Computed values

When TaNb2VO10 (P-4, No. 81) (biaxially strained by -3.6% in the (001) plane, cell otherwise fixed) is calculated with MACE-MPA-0 (machine-learned potential) (remark: doubtful), the energy difference ΔE with respect to the unstrained lattice is 13.18 meV atom⁻¹ and the avg. in-plane stress (+ = tension) is -3.715 GPa. When β-GaN (biaxially strained by +1.5% in the (001) plane, cell otherwise fixed) is calculated with DFT-LDA (remark: doubtful: it includes the strain energy of another functional's geometry), the energy difference ΔE with respect to the unstrained lattice is 29.17 meV atom⁻¹. We ran DFT (PBE) on CaF2 (Fm-3m) (-1% uniaxial strain along [001]) and found that its energy difference ΔE with respect to the unstrained lattice is 0.772 meV atom⁻¹ and its uniaxial stress (tension positive) is -1.385 GPa. We ran DFT (PBEsol) on Zn3SSe2 (I-4m2, No. 119) (-2% uniaxial strain parallel to [001]) and found that its energy difference ΔE with respect to the unstrained lattice is 1.340 meV atom⁻¹ and its uniaxial stress (tension positive) is -0.988 GPa. When SrZn13 (Fm-3c, No. 226) ((001) plane strained biaxially by -1%) is calculated with MACE-MPA-0 (machine-learned potential), the energy difference ΔE with respect to the unstrained lattice is 1.405 meV atom⁻¹ and the avg. in-plane stress (+ = tension) is -1.393 GPa. We ran MACE-MPA-0 (machine-learned potential) on FeCoB2 (Pmn2_1, No. 31) (strained +1.2% in shear between [001] and [100]) and found that its energy difference ΔE with respect to the unstrained lattice is 0.736 meV atom⁻¹ and its shear stress is 2.547 GPa. We ran DFT (PBEsol) on Cd6S3Se2Te (Cm, No. 8) (-1% uniaxial strain parallel to [001]) and found that its energy difference ΔE with respect to the unstrained lattice is 0.387 meV atom⁻¹ and its uniaxial stress (tension positive) is -0.380 GPa. We ran DFT (PBEsol) on cubic CsPbBr3 (-1% uniaxial strain parallel to [110]) and found that its energy difference ΔE with respect to the unstrained lattice is 0.200 meV atom⁻¹ and its uniaxial stress (tension positive) is -0.138 GPa. When BC2N (Pmm2, No. 25) ((100) plane strained biaxially by -2.25%) is calculated with DFT (PBE), the energy difference ΔE with respect to the unstrained lattice is 20.10 meV atom⁻¹ and the avg. in-plane stress (+ = tension) is -24.62 GPa. When In3AlN4 (Pc, No. 7) ((001) plane strained biaxially by +2%) is calculated with MACE-MPA-0 (machine-learned potential), the energy difference ΔE with respect to the unstrained lattice is 8.362 meV atom⁻¹ and the avg. in-plane stress (+ = tension) is 4.530 GPa. When La2TiO5 (Pnma, No. 62) ((010) plane strained biaxially by +2%) is calculated with DFT (PBEsol), the energy difference ΔE with respect to the unstrained lattice is 6.491 meV atom⁻¹ and the avg. in-plane stress (+ = tension) is 3.466 GPa. When anatase TiO2 (I4_1/amd, No. 141) (+2% uniaxial strain parallel to [001]) is calculated with rigid-ion Morse (force field), the energy difference ΔE with respect to the unstrained lattice is 1.725 meV atom⁻¹ and the uniaxial stress (tension positive) is 2.365 GPa. When FeNiB2 (Pmn2_1, No. 31) (-1.5% uniaxial strain parallel to [100]) is calculated with CHGNet 0.3.0 (machine-learned potential), the energy difference ΔE with respect to the unstrained lattice is 0.777 meV atom⁻¹ and the uniaxial stress (tension positive) is -1.751 GPa. We ran DFT (PBEsol) on zinc-blende HfC (+1.5% uniaxial strain parallel to [001]) and found that its energy difference ΔE with respect to the unstrained lattice is 0.262 meV atom⁻¹ and its uniaxial stress (tension positive) is 0.493 GPa. We ran GFN1-xTB (tight binding) on In3GaN4 (P-43m) (+2.4% biaxial strain in the (110) plane) and found that its energy difference ΔE with respect to the unstrained lattice is 8.050 meV atom⁻¹ and its avg. in-plane stress (+ = tension) is 3.274 GPa. We ran GFN1-xTB (tight binding) on InGa3N3Sb (P3m1) (-1% biaxial strain in the (0001) plane) and found that its energy difference ΔE with respect to the unstrained lattice is 1.759 meV atom⁻¹ and its avg. in-plane stress (+ = tension) is -2.110 GPa. When 2H-Ge ((10-10) plane strained biaxially by +2.4%) is calculated with PET-OMat-S (machine-learned potential), the energy difference ΔE with respect to the unstrained lattice is 10.03 meV atom⁻¹ and the avg. in-plane stress (+ = tension) is 2.774 GPa. We ran MACE-MPA-0 (machine-learned potential) on YScTa2Ga4As4 (C222) (+2% uniaxial strain along [100], other dimensions held) and found that its energy difference ΔE with respect to the unstrained lattice is 3.283 meV atom⁻¹ and its uniaxial stress (tension positive) is 2.832 GPa. When Sn2GeSiO8 (Cmm2, No. 35) (-4.5% uniaxial deformation along [001], cell otherwise fixed) is calculated with DFT (PBEsol), the energy difference ΔE with respect to the unstrained lattice is 37.51 meV atom⁻¹ and the uniaxial stress (tension positive) is -26.63 GPa. We ran DFT-LDA on BN (P-6m2, No. 187) (+1% uniaxial strain parallel to [11-20]) and found that its energy difference ΔE with respect to the unstrained lattice is 2.304 meV atom⁻¹ and its uniaxial stress (tension positive) is 8.733 GPa. When Nb3AsP2 (C2, No. 5) (biaxially strained by +2.4% in the (100) plane, cell otherwise fixed) is calculated with r2SCAN meta-GGA, the energy difference ΔE with respect to the unstrained lattice is 24.20 meV atom⁻¹ and the avg. in-plane stress (+ = tension) is 9.285 GPa. We ran DFT (PBEsol) on SnWO5 (Pm, No. 6) (biaxially strained by +1% in the (001) plane, cell otherwise fixed) and found that its energy difference ΔE with respect to the unstrained lattice is 3.079 meV atom⁻¹ and its avg. in-plane stress (+ = tension) is 4.018 GPa. When NiAs-type MoN ((0001) plane strained biaxially by -2%) is calculated with PET-OMAD-S (machine-learned potential), the energy difference ΔE with respect to the unstrained lattice is 15.12 meV atom⁻¹ and the avg. in-plane stress (+ = tension) is -13.02 GPa. We ran MACE-MPA-0 (machine-learned potential) on MoFeAl6 (C2/m, No. 12) ((100) plane strained biaxially by -2.4%) and found that its energy difference ΔE with respect to the unstrained lattice is 16.47 meV atom⁻¹ and its avg. in-plane stress (+ = tension) is -8.312 GPa.